Simulation summary

MgZr3Sc3Sn [Pm]
functional: r2SCAN meta-GGA
average distance from Zr to its 12 nearest neighbors: 3.181 Å
average distance from Sc to its 12 nearest neighbors: 3.187 Å